DFT results

Task: estimate the PBEsol+U result for TiSiO4 (C2) (remark: doubtful).
Answer: electron effective mass m* 7.00 mₑ

Task: estimate the PBE result for Y3TlZnP4 (P-43m) (+1.6% strain along [111], no Poisson relaxation).
Answer: electron effective mass m* 0.68 mₑ

Task: estimate the LDA result for pyrochroite MnH2O2 (P-3m1) (remark: not the ground state).
Answer: electron effective mass m* 0.38 mₑ

Q: What does PBEsol give for Cd5S3Se2 (R3m) (-1.5% (11-20) biaxial strain)?
A: The electron effective mass m* is 0.09 mₑ.

Q: What does PBEsol give for KLaHfTiO6 (F-43m) (at 12 GPa)?
A: The electron effective mass m* is 0.56 mₑ.

Task: estimate the PBE result for SnGe2O6 (C222).
Answer: electron effective mass m* 0.38 mₑ

Q: What does PBEsol give for BaCaSn2O6 (P4/mmm)?
A: The electron effective mass m* is 0.20 mₑ.

Q: What does WC give for CsO (Immm) (+3% strain along [001], no Poisson relaxation)?
A: The electron effective mass m* is 0.60 mₑ.

Task: estimate the r²SCAN+D3(BJ)-ATM result for YScSi2O7 (C2) (+1.2% (001) biaxial strain).
Answer: electron effective mass m* 1.98 mₑ

Task: estimate the PBEsol result for Sn3GeO8 (P2).
Answer: electron effective mass m* 0.18 mₑ

Task: estimate the GLLB-SC result for Mg2PBr (R3m) (-3% (11-20) biaxial strain).
Answer: electron effective mass m* 0.28 mₑ

Q: What does PBE+D3 give for Ga4P3As (Amm2)?
A: The electron effective mass m* is 0.12 mₑ.

Q: What does PBEsol give for Mg3SSe2 (P-3m1)?
A: The electron effective mass m* is 0.30 mₑ.

Task: estimate the PBEsol result for Ba3In2O5F2 (I4/mmm).
Answer: electron effective mass m* 0.33 mₑ

Q: What does PBEsol give for Cu2GaBS4 (I-4)?
A: The electron effective mass m* is 0.27 mₑ.

Q: What does PBE give for paraelectric LiTaO3 (pressurized to 4 GPa) (remark: doubtful)?
A: The electron effective mass m* is 0.65 mₑ.

Q: What does PBE give for BaSrHf2O6 (P4/mmm)?
A: The electron effective mass m* is 0.46 mₑ.

Task: estimate the PBE result for willemite-II Si3N4 (I-43d) (ε_biax = +1% in the (111) plane, all other strains zero) (remark: doubtful).
Answer: electron effective mass m* 0.70 mₑ
Measurements on Si3N4 (amorphous) find an electron mass of 0.5 m_e (film, approximate value).

Task: estimate the LDA result for Cs2NaScCl6 (P4/mmm) (at 8 GPa).
Answer: electron effective mass m* 1.38 mₑ

Task: estimate the PBE result for Cs2Pb2Br3I3 (Pmmm) (at 0.5 GPa).
Answer: electron effective mass m* 0.14 mₑ

Task: estimate the PBEsol result for Na2SnTeO6 (R-3).
Answer: electron effective mass m* 0.54 mₑ

Task: estimate the PBE result for Ge3HfO8 (Immm).
Answer: electron effective mass m* 0.25 mₑ

Q: What does mBJ give for AgHgSbS3 (Cc)?
A: The electron effective mass m* is 0.76 mₑ.

Q: What does AM05 give for ScInAlN3 (P3m1) (+1.8% shear strain between [1-100] and [0001])?
A: The electron effective mass m* is 0.46 mₑ.